First-principles data

- monoclinic Mn2TiF8 (C2/m): r2SCAN+U electron density of states mass 44 m_e, effective density of conduction states at 300 K 7.3e+21 per cm³, distance to the next conduction band of its spin 0.00 eV, hole mass 31 m_e, hole density of states mass 21 m_e, effective density of valence states at 300 K 2.4e+21 per cm³
- triclinic LiPuH2Cl8 (P-1): r2SCAN+rVV10 mean Bader charge (Li) 0.91 e, mean Bader charge (Pu) 2.28 e, mean Bader charge (H) 0.35 e, mean Bader charge (Cl) -0.49 e
- orthorhombic Ag2GeSiTe4 (Fmm2): r2SCAN+rVV10 elastic constant (C11) 56.7 GPa, elastic constant (C12) 24.3 GPa, elastic constant (C13) 26.7 GPa, elastic constant (C22) 117 GPa, elastic constant (C23) 36.0 GPa, elastic constant (C33) 43.6 GPa
- monoclinic YAcFe2O6 (Cm): r2SCAN+U distance to the next valence band of its spin 0.20 eV
- C8H11NO7 (P-1): r2SCAN+rVV10 electrons per atom (filled shells, C 2p) 2.4, band centre from the valence band top (filled shells, C 2p) -5.79 eV, electrons per atom (filled shells, H 1s) 0.5, band centre from the valence band top (filled shells, H 1s) -8.00 eV, electrons per atom (filled shells, O 2p) 4.7, band centre from the valence band top (filled shells, O 2p) -4.81 eV
- orthorhombic TmZn3 (Pnma): r2SCAN elastic constant (C44) 48.4 GPa, elastic constant (C55) 53.2 GPa, elastic constant (C66) 67.9 GPa
- CaMnCuAs2 (I-4m2): r2SCAN colour CIELAB (L*) 65, colour CIELAB (a*) -1, colour CIELAB (b*) -4, colour CIELAB (C*) 4
- monoclinic Ca3Mn2WO9 (P21/c): r2SCAN+U nearest neighbours (Mn–O) 1.89 Å, nearest neighbours (W–O) 1.90 Å, nearest neighbours (Ca–O) 2.29 Å